monoclinic HfO2 (space group P21/c), Ba on Hf's site next to a vacancy of O, charge +1, spin 1/2, on the O site with 3 Hf at a mean 2.08 Å, about C1 symmetry, nucleus: Hf with 7 O at 2.01 to 2.27 Å, 4.07 Å from the atom with the most spin by PBEsol on HSE06 geometries (remark: this charge is never the stable one) → spin density integrated over the atom's Voronoi cell 0.001 electrons
perovskite SrZrO3 with 1 Y substituting for Zr and 1 H interstitial per 8 formula units, most stable of the configurations tested, unstressed, P1 space group by r2SCAN+rVV10 (remark: not checked against measurements) → average distance from Sr to its bonded neighbors 2.654 Å, shortest bond distance involving strontium 2.422 Å, effective coordination number (ECN) of strontium 7.4, greatest distance of any Sr atom from its ideal site 0.43 Å, average distance from Zr to its bonded neighbors 2.102 Å, shortest bond distance involving zirconium 1.983 Å
diamond-cubic Ge (space group Fd-3m), point defect Pd_Ge, 0 charge state, lattice parameters fixed at experimental values by r²SCAN (remark: the ground state's spin is unsure) → q_Bader(Ge) for one atom at 2.4 Å from the defect center (3rd highest in value of 3 site types there) 0.02 e, Bader charge of one Ge atom 2.4 Å from the defect center (2nd highest of 3 distinct values at that distance) 0.11 e, Bader charge of Ge (mean over 2 atoms 2.4 Å from the defect's centre, the highest in value of 3 sorts there) 0.18 e, 3-atom average of the Ge net atomic charge (Bader) at 3.8 Å from the defect center 0.00 e, 2-atom average of the Ge net atomic charge (Bader) at 3.9 Å from the defect center 0.00 e, 2-atom average of the Ge net atomic charge (Bader) at 4.0 Å from the defect center -0.01 e
reaction Ru(chd)(CO)* → Ru(chd)* + CO* on Ru/Si-terminated CsCl-type RuSi(110) precovered with 14.4 Si per nm², 0.97 nm² cell, chd: 1,3-cyclohexadiene by harmonic transition-state theory on rev-vdW-DF2 (remark: this method missed its lab check on clean surfaces' barriers; the surface itself rearranges; the saddle has no imaginary mode on a rigid slab) → log10 of the forward rate constant in s⁻¹ at 200 °C -0.3, log10 of the forward rate constant in s⁻¹ at 300 °C 1.9, log10 of the forward rate constant in s⁻¹ at 400 °C 3.4
reaction TaCp(CO)2* → TaCp(CO)* + CO* on N-terminated ε-TaN(10-11) by harmonic transition-state theory on rev-vdW-DF2 (remark: this method missed its lab check on barriers; a pose with a barely broken bond is lower) → log10 of the forward rate constant in s⁻¹ at 200 °C 12.3, log10 of the forward rate constant in s⁻¹ at 300 °C 12.4, log10 of the forward rate constant in s⁻¹ at 400 °C 12.4
the reaction AlF2I* → AlFI* + F* on NiAl(100) by non-spin-polarized r2SCAN+rVV10//rev-vdW-DF2 in VASP (remark: the same calculation in rev-vdW-DF2 missed its lab check; these minima needn't be the lowest) → forward activation energy from the local minimum immediately preceding the transition state 0.609 eV, intrinsic reverse barrier from the local minimum adjoining the transition state on the product side 0.022 eV
conversion of the ring species cyclo[C(O)CCH2CHCCCH2CH2]* to cyclo[CCCH2CH2CCCH2CH]* with release of O* onto Ir(100) by harmonic transition-state theory on r2SCAN+rVV10//rev-vdW-DF2 (remark: the same calculation in rev-vdW-DF2 missed its lab check on barriers) → log10 of the forward rate constant in s⁻¹ at 200 °C -1.8, log10 of the forward rate constant in s⁻¹ at 300 °C 0.9, log10 of the forward rate constant in s⁻¹ at 400 °C 2.7, log10 of the reverse rate coefficient in s⁻¹ per surface site at 300 °C, for unit coverages of the reacting species 1.8
(101) face of α-cristobalite (SiO2) bearing 4.9 single silanols (≡Si–OH) per square nanometre, reaction La-O-H* + Zr(NMe2)4 → La-O-Zr(NMe2)3* + HNMe2 (next cycle's ligand exchange; following O-H* + LaCp3 → O-La(C5H5)2* + CpH and then O-La(C5H5)2* + H2O → O-La(C5H5)(OH)* + CpH and then O-La(C5H5)(OH)* + H2O → O-La(OH)2* + CpH; the grafted La is bonded to two O and two OH of the surface), periodic cell with a 1.63 nm² cross section by r2SCAN+rVV10 (remark: the starting surface has a lower form) → zero-point vibrational energy (ZPVE) correction to the transition state energy with respect to the isolated reactants -0.02 eV, vibrational zero-point energy of the separated products relative to the separated reactants 0.09 eV
Zn2SnO4 (space group P4122), W on Zn's site, on the 4a site with 6 O neighbours at a mean 2.13 Å by r2SCAN with HSE06 band edges (remark: a lower state may be missing; an unsure finite-size correction; such peaks were too low in GaN) → photoluminescence peak energy for radiative recombination of a conduction-band electron with the defect in charge state +4 1.15 eV
tetragonal HfO2:Ba,W (P42/nmc, 3.12% Ba and 3.12% W relative to all cations), fully relaxed Hf30BaWO64 supercell, one special quasi-random structure by r2SCAN+rVV10 (remark: the tetragonal cell is distorted, and is tetragonal only on average) → effective CN of Ba 7.9, mean bond length at Ba sites 2.529 Å, effective CN of Hf 6.5, mean bond length at Hf sites 2.132 Å, effective CN of W 4.9, mean bond length at W sites 1.874 Å
a-InGaZnO4, O atom (bonded to 2 In and 2 Zn; 3.60 Å from the defect) at an O vacancy holding one H (charge -1; as H on metal; the missing O was bonded to 3 In and 1 Zn; nearest metals In at 2.1 Å, In at 2.1 Å, In at 2.4 Å, Zn at 2.4 Å and Zn at 3.0 Å) by LAK on r2SCAN geometries (remark: such values missed their lab check; a learned potential made the glass; it may ionize in a larger cell; metals trap two of the electrons, and in HSE06 such forms are almost never as stable as charge +1) → C_Q(¹⁷O) -2.56 MHz
clean InP(111)A-(2×2) surface, reaction In(CH3)3(g) → In(CH3)2* + CH3* (dissociative adsorption; In(CH3)2 goes to the P atom and CH3 to the In atom) at two bonded surface atoms (bare In and bare P), 1.80 nm² slab cell by rev-vdW-DF2//r2SCAN+rVV10 (remark: not checked against measurements) → E_ads before reaction (negative = bound) -0.74 eV, energy change on going from the separated reactants to the product -1.41 eV
oxidation of the silicon model compound Si(SiH3)3–H at the Si–H bond with HO2⁻ in water, non-concerted oxidation, 1 mol dm⁻³ etchant, no further explicit water molecules by PBE0-D3(BJ)/SMD//B3LYP-D4 (remark: this method missed its lab check; B3LYP-D4 and ωB97M-V disagree, so the saddle may be misplaced; with so few waters the barrier may be far off) → activation free energy at 25 °C (largest rise from the reactants or any earlier minimum) 52.8 kJ mol⁻¹, decadic logarithm of the Eyring–Polanyi rate per bond in s⁻¹ at 25 °C with etchant at 1 mol dm⁻³ 3.5
amorphous phase of In-Ga-Zn-O with 1:4:1 cation stoichiometry, Ga atom (bonded to 5 O; 3.85 Å from the defect) at an O vacancy holding two H (charge 0; as two H on metals; the missing O was bonded to 3 Ga and 1 Zn; nearest metals Ga at 1.7 Å, Ga at 2.0 Å, Ga at 2.4 Å, Zn at 2.7 Å and Ga at 3.5 Å) by r²SCAN (remark: not checked against measurements; a learned potential made the glass; with the core hole its sign may differ) → initial-state Ga 1s core-level binding energy shift relative to the Ga average in the defect-free film -0.09 eV, initial-state Ga 1s core-level binding energy shift relative to the same atom in the defect-free structure -0.11 eV
cation-codoped polar orthorhombic HfO2 containing Mg (3.12% of cation sites) and Ta (6.25% of cation sites), zero stress, one Hf29Ta2MgO64 SQS supercell, best unconstrained minimum-energy path found for switching 32 f.u. by r2SCAN+rVV10 (remark: not checked against measurements) → ΔEsw (switching barrier) 56.0 meV per formula unit
V_O near the a-ZrO2/a-SiO2 interface, interface 2, depth 0.6 Å into a-ZrO2, CN(Si) = 1, CN(Zr) = 2 by HISS (remark: one site in one model; the glass itself may hold the carrier; includes a wider rearrangement of the stack; not converged with the cell's size; the same calculation in HSE06 missed its lab check) → Fermi level above the amorphous ZrO2 VBM at which charge states 0 and -1 have equal formation energy 5.41 eV, Fermi level above the amorphous ZrO2 VBM at which charge states -1 and -2 have equal formation energy 5.71 eV